DFT results

Task: estimate the r²SCAN+rVV10 result for tetragonal NaAcPb2S4 [I4/mmm, #139].
Answer: formation energy -1.45 eV/atom

Q: What does r²SCAN give for tetragonal gold(I) chloride [I4_1/amd, #141] (+1.5% equibiaxial strain in (001))?
A: The lattice constant a is 7.013 Å, the lattice constant c is 8.523 Å, the density is 7.366 g/cm³ and the strain normal to the (001) plane is -1.175 %.
Experimentally, unstrained AuCl (I41/amd) has a density of 7.6 g/cm³. Experimentally, unstrained AuCl (tetragonal, I41/amd) has a = 6.743, c = 8.694 Å.

Q: What does HSE12s give for orthorhombic Ge3Si3C2 [Pmm2, #25] (P = 6 GPa) (remark: without LO-TO splitting)?
A: The highest zone-center phonon frequency is 696 cm-1.

Task: estimate the PBEsol result for TaNb3W2Zn2 [I4mm].
Answer: formation energy -0.02 eV/atom